Calculated properties

We ran r2SCAN+SOC on a (001) slab of Ge1 Ru1 Si1 (#129) (16.1 Å film) and found that its E$_{surf}$ is 1.2 J/m2. When a (001) slab of Ge1 Ti1 (#63) (9.2 Å film) is calculated with hybrid DFT (HSE06) (remark: doubtful: it includes the strain energy of another functional's geometry), the E$_{surf}$ is 1.5 J/m2. When a (100) slab of Hg1 Mg1 Se2 (#33) (14.8 Å film) is calculated with r2SCAN+D3(BJ)-ATM+SOC (remark: doubtful: it includes the strain energy of another functional's geometry), the E$_{surf}$ is 0.4 J/m2. When a (101) slab of Hg1 S1 (#136) (14.4 Å film) is calculated with BLYP (remark: doubtful: it includes the strain energy of another functional's geometry), the E$_{surf}$ is -0.1 J/m2. When a (11$\bar{2}$0) slab of In2 Ir1 Mg4 Pd1 (#187) (11.5 Å film) is calculated with MACE-MPA-0 (machine-learned potential), the E$_{surf}$ is 0.8 J/m2. When a (110) slab of Al2 Co3 Cu1 (#99) (5.9 Å film) is calculated with r2SCAN+rVV10 (remark: doubtful: it includes the strain energy of another functional's geometry), the E$_{surf}$ is 2.0 J/m2. When the (10-10) surface of CaCu2Ge (P63/mmc) (7.1 Å film) is calculated with HSEsol (remark: doubtful: it includes the strain energy of another functional's geometry), the E$_{surf}$ is 1.2 J/m2. We ran optPBE-vdW on a (100) slab of Pd5 Pt1 (#12) (4.5 Å film) (remark: doubtful: it includes the strain energy of another functional's geometry) and found that its E$_{surf}$ is 1.5 J/m2. When a (11$\bar{2}$0) slab of Cd1 Ga4 S1 Sb4 (#160) (4.3 Å film) is calculated with MACE-MPA-0+D3(BJ) (machine-learned potential), the E$_{surf}$ is 0.5 J/m2. We ran PET-OMAD-S (machine-learned potential) on a (11$\bar{2}$0) slab of Au1 Mg4 Pd3 (#166) (11.2 Å film) and found that its E$_{surf}$ is 1.1 J/m2. We ran r2SCAN+D4 on the (110) surface of AgZn4 (C2/m) (10.5 Å film) and found that its E$_{surf}$ is 1.0 J/m2. We ran DFT (PBEsol) on a (11$\bar{2}$0) slab of N1 Rh1 Ti2 (#166) (7.3 Å film) and found that its E$_{surf}$ is 2.5 J/m2. When a (11$\bar{2}$0) slab of C3 Si2 Ta1 (#156) (4.2 Å film) is calculated with DFT (r2SCAN), the E$_{surf}$ is 1.2 J/m2. When a (110) slab of Al3 Ga2 Mg2 (#12) (11.2 Å film) is calculated with PET-MAD-S 1.6 (machine-learned potential), the E$_{surf}$ is 0.9 J/m2. We ran r2SCAN+rVV10 on a (100) slab of Cu3 Ni4 Zn1 (#139) (4.0 Å film) and found that its E$_{surf}$ is 2.1 J/m2. We ran DFT (r2SCAN) on a (110) slab of Al1 La2 Mg1 (#225) (13.5 Å film) and found that its E$_{surf}$ is 0.9 J/m2.